First-principles data

DFT (LDA) predicts that TaNbSe (P4mm) has a density of electronic states g(E) within roughly 0.2 eV on either side of the Fermi level of 0.616 states/eV per atom.